Calculated properties

GGA-PBEsol gives CaCu2GaSi in I4mm, #107 (with the lattice vectors of CaRh2GaSi) a mean density of states in a window of roughly ±0.2 eV centred on E_F of 0.421 states/eV per atom, an intraband plasma frequency ω_p (isotropic average) of 6.102 eV, a bare in-plane plasma frequency ω_p,ab of 5.627 eV, a free-carrier plasma energy in the c direction of 6.954 eV, a ρ_0λ averaged over transport directions of 10.50 10⁻¹⁶ Ω m² and an in-plane ρ_0 × λ (⊥ c) of 11.18 10⁻¹⁶ Ω m².